Computed values

O-vacancy defect in a-In-Ga-Zn-O of metal composition In:Ga:Zn = 1:4:1 (atomic) (independent structural model 1 with 174 atoms) was studied in DD-PBE0 (remark: a learned potential made the glass; not checked against measurements; corrected for the glass's own relaxation; a lower path may be missing), where its minimax barrier for long-range diffusion starting at the lowest-energy site, charge state +2 equals 2.27 eV.